With r2SCAN+rVV10, we obtain for monoclinic C16H6CoN10 (space group P21/c, No. 14) a computed bandgap energy of 1.33 eV.
With hybrid DFT (HSE06), we obtain for rhombohedral PuZn2KCl8 (space group R-3, No. 148) a computed bandgap energy of 3.67 eV.
Calculations on triclinic ThAgLi2Cl8 (space group P-1, No. 2) with hybrid DFT (HSE06) yield a computed bandgap energy of 1.56 eV.
Calculations on monoclinic Ac2CeRb2O6 (space group C2/m, No. 12) with hybrid DFT (HSE06) yield a computed bandgap energy of 4.19 eV.
Calculations on tetragonal CuRbF5 (space group P4/mmm, No. 123) with hybrid DFT (HSE06) yield a computed bandgap energy of 2.41 eV.
With hybrid DFT (HSE06), we obtain for tetragonal Cu3Ba2O4Cl2 (space group I4/mmm, No. 139) a computed bandgap energy of 2.06 eV.
Calculations on AuSCl5 (space group P21/c) with r2SCAN+rVV10 yield a computed bandgap energy of 2.01 eV.
Calculations on tetragonal SnCaO2S (space group P4mm, No. 99) with DFT (r2SCAN) yield a computed bandgap energy of 1.19 eV.
Calculations on C6H11N3 (space group C2/c) with hybrid DFT (HSE06) yield a computed bandgap energy of 5.37 eV.
With hybrid DFT (HSE06), we obtain for monoclinic URbBS4 (space group P21/m, No. 11) a computed bandgap energy of 2.08 eV.
With hybrid DFT (HSE06), we obtain for monoclinic Al2Ag2Te3S (space group C2, No. 5) a computed bandgap energy of 2.16 eV.
With hybrid DFT (HSE06), we obtain for triclinic Sn2CrLa6S14 (space group P1, No. 1) a computed bandgap energy of 2.09 eV.
With DFT (r2SCAN), we obtain for monoclinic TcRa2F8 (space group C2/m, No. 12) a computed bandgap energy of 2.69 eV.
With DFT (r2SCAN), we obtain for orthorhombic Rh4FeY2B4 (space group Fmmm, No. 69) a computed bandgap energy of 0.00 eV.
With hybrid DFT (HSE06), we obtain for monoclinic C14H18CuIN4S2 (space group C2/c, No. 15) a computed bandgap energy of 3.31 eV.
Calculations on hexagonal CrBaS3 (space group P63/mmc, No. 194) with hybrid DFT (HSE06) yield a computed bandgap energy of 0.00 eV.
With hybrid DFT (HSE06), we obtain for monoclinic VCoFrF6 (space group C2/m, No. 12) a computed bandgap energy of 3.42 eV.
Calculations on orthorhombic HfScLiS4 (space group Imma, No. 74) with DFT (r2SCAN) yield a computed bandgap energy of 1.57 eV.
Calculations on triclinic PbKO2 (space group P-1, No. 2) with hybrid DFT (HSE06) yield a computed bandgap energy of 2.54 eV.
With hybrid DFT (HSE06), we obtain for tetragonal VCr2O5 (space group I41/amd, No. 141) a computed bandgap energy of 2.46 eV.
Calculations on hexagonal Ta3GeC2 (space group P63/mmc, No. 194) with DFT (r2SCAN) yield a computed bandgap energy of 0.00 eV.
Calculations on rhombohedral Cs2SrC2O6 (space group R-3m, No. 166) with DFT (r2SCAN) yield a computed bandgap energy of 5.02 eV.
Calculations on tetragonal ScMnNaF6 (space group P42nm, No. 102) with hybrid DFT (HSE06) yield a computed bandgap energy of 5.87 eV.
Calculations on orthorhombic ScY3P4 (space group Cmmm, No. 65) with hybrid DFT (HSE06) yield a computed bandgap energy of 0.00 eV.